First-principles data

GGA-PBEsol run on Cd₃HgZn₄S₈ [Pm], neutral Hg_{Zn} center (site 3 of 4), 32-atom cell, from the pure elements finished: defect formation energy = 1.12 eV
vdW-DF-cx run on Sr2RuGa [R3m], neutral Sr vacancy (site 1 of 2), 28-atom cell, from the pure elements (remark: doubtful: it includes the strain energy of another functional's geometry) finished: defect formation energy = 2.36 eV
HSE run on ZrTiSe₂Te₂, neutral Te_{Se} center in a sheet, 36-atom cell, from the pure elements (remark: doubtful: it includes the strain energy of another functional's geometry) finished: defect formation energy = 0.70 eV
r²SCAN+SOC run on Ba3Ta2TiO9 [P-3m1], neutral Ta vacancy, 45-atom cell, from the pure elements finished: defect formation energy = 1.25 eV